Simulation summary

We ran harmonic transition-state theory on optB88-vdW//rev-vdW-DF2 on the splitting of surface-bound CH₃CH₂I into surface-bound CH₂CH₂I and one H adatom on Ru(0001) with C6H5C2H5 preadsorbed at an areal density of 1.3 nm⁻² (1.59 nm² cell, PhEt: ethylbenzene) (remark: the same calculation in rev-vdW-DF2 missed its lab check on clean surfaces' barriers; may be too fast, as any rise to the separated fragments isn't counted; a reactant or product has no intact minimum; further bonds break past the saddle) and found that its log10 kf(200 °C) in s⁻¹ is 12.2, its log10 kf(300 °C) in s⁻¹ is 12.3 and its log10 kf(400 °C) in s⁻¹ is 12.4.

We ran harmonic transition-state theory on rev-vdW-DF2 on surface decomposition of Rh(C₂H₄)* to Rh* + C₂H₄* over Rh(100) (remark: this method missed its lab check on barriers; an earlier saddle may be higher) and found that its log10 kf(200 °C) in s⁻¹ is 8.7, its log10 kf(300 °C) in s⁻¹ is 9.4, its log10 kf(400 °C) in s⁻¹ is 9.8 and its log10 of the reverse reaction rate per site in s⁻¹ at unit coverages and 300 °C is 10.3.

When the reaction SiH3Cl* → SiH3* + Cl* on Si-terminated PtSi(011) (axes b < a < c) precovered with 3.8 CH3 per nm² (1.58 nm² cell) is calculated with harmonic transition-state theory on rev-vdW-DF2 (remark: this method missed its lab check on clean surfaces' barriers), the log10 kf(200 °C) in s⁻¹ is 6.6, the log10 kf(300 °C) in s⁻¹ is 7.5, the log10 kf(400 °C) in s⁻¹ is 8.1, the log10 of the reverse reaction rate per site in s⁻¹ at unit coverages and 300 °C is -4.1 and the common logarithm of the reaction probability per surface collision from the gas phase at 300 °C, layer blocking not included is -4.7.

We ran harmonic transition-state theory on r2SCAN+rVV10//rev-vdW-DF2 on the reaction cyclo[CCHCHCHCHCH]* → cyclo[CCCHCHCHCH]* + H* on Ru/Si-terminated CsCl-type RuSi(110) precovered with 12.3 Si per nm² (0.97 nm² of surface per periodic cell) (remark: the same calculation in rev-vdW-DF2 missed its lab check on clean surfaces' barriers; the surface itself rearranges; the barrier may be too high, as the path starts above the reactants' lowest state) and found that its log10 kf(200 °C) in s⁻¹ is 3.6, its log10 kf(300 °C) in s⁻¹ is 5.2 and its log10 kf(400 °C) in s⁻¹ is 6.3.

When the reaction IrCp(CO)2* → Ir(CO)2* + (Cp)* on Ir(211) precovered with 7.7 NH per nm² (1.82 nm² of surface per periodic cell) is calculated with harmonic transition-state theory on RPBE//rev-vdW-DF2 (remark: the barrier may be too high, as the path starts above the reactants' lowest state; may be too fast, as any rise to the separated fragments isn't counted), the log10 kf(200 °C) in s⁻¹ is 6.8, the log10 kf(300 °C) in s⁻¹ is 8.0, the log10 kf(400 °C) in s⁻¹ is 8.9 and the common logarithm of the reaction probability per surface collision from the gas phase at 300 °C, layer blocking not included is -10.0.

We ran harmonic transition-state theory on RPBE//rev-vdW-DF2 on the reaction Ni(iPr-dad)* → Ni* + iPr-dad* on Ni/Si-terminated NiSi(010) (axes b < a < c) (iPr-dad: 1,4-diisopropyl-1,4-diazabutadiene) (remark: the surface itself rearranges; may include a sideways shift of the top layer, which this method favours) and found that its log10 kf(200 °C) in s⁻¹ is 7.0, its log10 kf(300 °C) in s⁻¹ is 8.0 and its log10 kf(400 °C) in s⁻¹ is 8.7.

We ran harmonic transition-state theory on RPBE//rev-vdW-DF2 on the reaction SiH₂Cl₂* → SiHCl₂* + H* on Si-terminated Mo₃Si(110) precovered with 3.7 PF₃ per nm² (1.35 nm² of surface per periodic cell) (remark: the layer rearranges into a higher form than its reference, and a lower one may exist; an adsorbed state may be short-lived; the reactant is unbound in this method, so this means little) and found that its log10 kf(200 °C) in s⁻¹ is 12.4, its log10 kf(300 °C) in s⁻¹ is 12.6 and its log10 kf(400 °C) in s⁻¹ is 12.7.

When the reaction Ru(dmbd)(CO)3* → Ru(CO)3* + dmbd* on Al-terminated RuAl(100) precovered with 16.1 H per nm² (1.61 nm² cell, dmbd: 2,3-dimethylbutadiene) is calculated with harmonic transition-state theory on r2SCAN+rVV10//rev-vdW-DF2 (remark: the same calculation in rev-vdW-DF2 missed its lab check on clean surfaces' barriers; DFT didn't follow the whole path; may be too fast, as any rise to the separated fragments isn't counted), the log10 kf(200 °C) in s⁻¹ is 8.9, the log10 kf(300 °C) in s⁻¹ is 9.6, the log10 kf(400 °C) in s⁻¹ is 10.0 and the common logarithm of the reaction probability per surface collision from the gas phase at 300 °C, layer blocking not included is 0.0.

When the loss of one H atom from adsorbed N₂H₄ to the Mo(110) surface, leaving NH₂NH* and H*, at a CO precoverage of 12.5 per nm² (1.12 nm² of surface per periodic cell) is calculated with harmonic transition-state theory on r2SCAN+rVV10//rev-vdW-DF2 (remark: the same calculation in rev-vdW-DF2 missed its lab check on clean surfaces' barriers), the log10 kf(200 °C) in s⁻¹ is 0.5, the log10 kf(300 °C) in s⁻¹ is 2.7, the log10 kf(400 °C) in s⁻¹ is 4.3 and the log10 of the reverse reaction rate per site in s⁻¹ at unit coverages and 300 °C is -6.2.

We ran harmonic transition-state theory on r2SCAN+rVV10//rev-vdW-DF2 on the reaction Al(dmap)(CH3)* → Al(dmap)* + CH3* on Al/Cu-terminated θ-CuAl2(101) (dmap: 1-dimethylamino-2-propoxide) (remark: the same calculation in rev-vdW-DF2 missed its lab check on barriers) and found that its log10 kf(200 °C) in s⁻¹ is 0.8, its log10 kf(300 °C) in s⁻¹ is 2.8, its log10 kf(400 °C) in s⁻¹ is 4.2 and its log10 of the reverse reaction rate per site in s⁻¹ at unit coverages and 300 °C is 3.5.

We ran harmonic transition-state theory on rev-vdW-DF2 on CHN(CH)CH₂CH₂N(ads) → CHN(CH)CH₂CHN(ads) + H(ads) on CoSi₂(110) with mixed Co/Si termination (remark: this method missed its lab check on barriers) and found that its log10 kf(200 °C) in s⁻¹ is -0.5, its log10 kf(300 °C) in s⁻¹ is 1.9, its log10 kf(400 °C) in s⁻¹ is 3.5 and its log10 of the reverse reaction rate per site in s⁻¹ at unit coverages and 300 °C is 8.9.

When the reaction ZrBr* → Zr* + Br* on Al-terminated D023-ZrAl3(110) is calculated with harmonic transition-state theory on RPBE//rev-vdW-DF2, the log10 kf(200 °C) in s⁻¹ is -0.3, the log10 kf(300 °C) in s⁻¹ is 2.0, the log10 kf(400 °C) in s⁻¹ is 3.5 and the log10 of the reverse reaction rate per site in s⁻¹ at unit coverages and 300 °C is 9.1.